Calculated properties

Compound	Symmetry	Case	Theory	Remark	Formation energy [eV/atom]
trigonal ordered HgTe₀.₅Se₀.₅	P3m1, no. 156	-	PET-OMAD-S (machine-learned potential)	-	-0.2
orthorhombic Mg₃AsP	Cmme, no. 67	1:1 superlattice	DFT-PBE	doubtful: it includes the strain energy of another functional's geometry	-0.4
SnBiSbTe₄	-	sheet	rVV10	-	-0.1
Ta4GeSi7	Imm2	-	DFT-PBE	doubtful: it includes the strain energy of another functional's geometry	-0.4